First-principles data

HfCu2(10-11) in P6/mmm, 20.1 Å film | optB86b-vdW | work function: 4.37 eV
MgIrP(100) in Pnma, 12.7 Å film | HSE | work function: 4.42 eV
V5Ga2C3 in R-3m, neutral V-on-Ga antisite, 40-atom cell | r²SCAN | average outward displacement of the defect's nearest neighbors: 0.001 angstrom | maximum host-atom displacement Δr_max: 0.027 angstrom
Au2AgIn2Sn in P-4m2, Pd incorporated on the Sn sublattice (Pd_Sn), 1 in 4 | HSE | electronic DOS in a window of about ±0.4 eV centered on the Fermi energy: 0.324 states/eV per atom